| formula | space group | case | functional | remark | result |
|---|---|---|---|---|---|
| LiICl2 | P63/mmc | - | vdW-DF-cx | - | mean electron mass 0.52 electron masses |
| NiZn2Cu3Na3O6 | P31m | - | vdW-DF2 | - | density of states within about 0.4 eV of the Fermi level 0.406 states/eV per atom; spin polarisation near the Fermi level -44.61 %; largest spin moment on one atom 1.301 μB |
| uranium iridium germanide UIr2Ge2 | I4/mmm | biaxial ε_∥ = +1%, (001) plane | HSE | not the ground state | net moment 0.60 μB per atom |
| Gd-Ni-Zn compound Gd2NiZn3 | Pmm2 | +0.75% uniaxial strain parallel to [010] | GGA-PBEsol | - | net moment 2.40 μB per atom |
| Ti4Ag3AuZn8 | I4/mmm | - | r²SCAN | - | density of states within about 0.4 eV of the Fermi level 0.866 states/eV per atom |
| potassium silver chloride KAgCl3 | R-3c | initial structure: R-3c | r²SCAN | - | lattice constant a 7.159 Å; lattice constant c 17.27 Å; density 3.292 g/cm³; mean distance to the nearest neighbour 2.684 Å; shortest distance from Ag to another atom 2.538 Å |
| calcium titanium bromide CaTiBr6 | R-3 | - | HSE | - | onset of strong absorption (10 per μm) 2.565 eV; reflectance at 589 nm 20.59 %; refractive index at 589 nm 2.661; extinction coefficient at 589 nm 0.000; refractive index at 193 nm 2.583; extinction coefficient at 193 nm 0.911 |
| lutetium zinc silicide Lu2Zn3Si | Fmmm | - | PET-OMAD-S (machine-learned potential) | - | volume 17.8 Å³ per atom |
| Mg4Hg2STe5 | P3m1 | - | GGA-PBEsol | - | energy of formation -0.56 eV per atom |
| CoAu7 | I4/mmm | - | EAM (force field) | not the ground state | bulk modulus 174 GPa |
| indium bismuth selenide InBiSe2 | P4/mmm | - | LDA | doubtful: it includes the strain energy of another functional's geometry | energy of formation -0.31 eV per atom |
| calcium manganese tungsten oxide CaMnWO6 | P312 | - | r²SCAN | - | net moment 0.33 μB per atom |
| MgIn2SnN4 | Pmm2 | - | PET-MAD-S 1.6 (machine-learned potential) | - | energy of formation -0.19 eV per atom |
| ordered YSc0.5In0.5N2 | Pmm2 | - | HSE | - | energy of formation -1.39 eV per atom |
| CsHI2 | I4/mcm | -0.5% uniaxial strain parallel to [100] | r²SCAN | - | calculated band gap 4.21 eV |
| CuZnAs | P63mc | -1.5% biaxial strain in the (11-20) plane | SCAN+rVV10 | - | density of states within about 0.2 eV of the Fermi level 0.062 states/eV per atom |
| NaClF | I4/mmm | biaxial ε_∥ = -0.8%, (110) plane | HSE | - | calculated band gap 3.67 eV |
| Li-Zr-Ni-In compound LiZrNiIn | F-43m | - | r²SCAN | - | volume 15.7 Å³ per atom |
| ordered Zr0.5Ti0.5PdSi | R3m | biaxial ε_∥ = +2.4%, (11-20) plane | r²SCAN | - | volume 18.2 Å³ per atom |
| In2TeSe | P-3m1 | - | r2SCAN+D3(BJ) | - | lattice constant a 4.174 Å; lattice constant c 17.37 Å; density 5.529 g/cm³; mean distance to the nearest neighbour 2.741 Å |
| hafnium magnesium titanium phosphide HfMgTi2P2 | I4mm | - | GGA-PBEsol | without LO-TO splitting | top optical phonon 338 cm⁻¹ |
| C10H6N2O4 | P-1 | at p = 4.5 GPa | rVV10 | doubtful: the cell isn't fully relaxed; without LO-TO splitting | top optical phonon 3228 cm⁻¹ |
| Cu12Zn3Sn | P4/mmm | - | MVS | - | density of states within about 0.4 eV of the Fermi level 0.268 states/eV per atom |
| Co-Ni-Ag-In compound Co3Ni2AgIn2 | R3m | - | r²SCAN | - | volume 14.2 Å³ per atom |